Compound	Space group	Functional	m*_DOS (electrons) [mₑ]	N_c at 300 K [per cm³]	Energy separation to the next conduction band [eV]	Effective mass of holes [mₑ]	m*_DOS,h [mₑ]	Hole effective density of states (Nv) at 300 K [per cm³]
cubic Cs4CaU3O12	Im-3m	r2SCAN	28	3.8e+21	0.00	2.2	3.9	1.9e+20
AuInS2	R-3m	r2SCAN	0.23	2.7e+18	2.54	0.63	3.9	2e+20
monoclinic Zn3Te2Se	Cc	r2SCAN+rVV10	0.12	1e+18	0.53	0.55	1.0	2.5e+19
trigonal LiBiHgF6	P-31c	r2SCAN	0.86	2e+19	0.44	1.6	2.5	9.8e+19